| Formula | Symmetry | Case | Theory | Surface energy γ [J m-2] |
|---|---|---|---|---|
| SiPF7 | Pmn21 | (001) face | r2SCAN+rVV10 | 0.11 |
| Be4AlAsSe4 | Cmc21 | (110) face | r2SCAN | 0.40 |
| C40 VSi2 | - | (11-21) face | r2SCAN | 2.05 |
| DyMgB4 | Cmmm | (221) face | r2SCAN | 1.84 |